Task: estimate the rVV10 result for C16H4Cl4N4 (P-1) (remark: doubtful).
Answer: hole mass (harmonic mean over directions) 1.192 m_e